1. Rh5 V2 W1 (Pbam): r2SCAN reflectivity at 450 nm 67 %, reflectivity at 550 nm 68 %, reflectivity at 633 nm 68 %, reflectivity at 650 nm 68 %
2. Y2GeSe (I41/amd): r2SCAN+rVV10 unscreened Drude ħω_p 1.84 eV, lowest plasmon energy 15.90 eV, absorptance averaged over the solar spectrum in the opaque limit 60 %, fraction of daylight transmitted by a 10-nm-thick film 42 %, hyperbolic bandwidth 0.00 eV, ⟨ε2^inter⟩ (800–2500 nm) 15